r2SCAN shifted to the HSE06 gap + spin-orbit coupling predicts that FrAtBr2 [R-3m, no. 166] has a static refractive index n(0) of 2.02, an optical dielectric constant of 4.10, an index of refraction at 589 nm of 2.14, a zero-frequency electronic birefringence Δn(0) of 0.631, a birefringence (λ = 589 nm) of 0.787 and an optical absorption edge at 1 μm⁻¹ (direct transitions only) of 2.61 eV.